Calculated properties

## two H at a single O vacancy site in amorphous In Ga oxide with In and Ga in the atomic ratio 1:1
HSE results
remark: a learned potential made the glass; not checked against measurements
σ of the lowest single-hop E$_{m}$ over sites (H transfer from metal to metal, charge 0): 0.50 eV
σ over sites of the lowest single-hop ΔE‡ for 2 M–H → M–H + OH at q = 0: 0.09 eV